Computed values

| formula | space group | system | theory | result |
|---|---|---|---|---|
| zinc-blende BP | - | uniaxially strained by -1.5% along [111] | PET-OMat-S (machine-learned potential) | E_strained − E_unstrained 3.048 meV per atom; uniaxial stress (tension positive) -5.640 GPa |
| ZnK4P2 | #20 | biaxially strained by +4.5% in the (001) plane | PBEsol | E_strained − E_unstrained 12.57 meV per atom; average of the two in-plane principal stresses (tension taken as positive) 1.567 GPa |
| ScLa3 | #44 | uniaxially strained by +2.4% along [010] | MACE-MPA-0 (machine-learned potential) | E_strained − E_unstrained 3.230 meV per atom; uniaxial stress (tension positive) 1.225 GPa |
| matlockite-type BaFBr | P4/nmm | +2.4% uniaxial strain along [110] | PET-OMat-S (machine-learned potential) | E_strained − E_unstrained 1.932 meV per atom; uniaxial stress (tension positive) 0.970 GPa |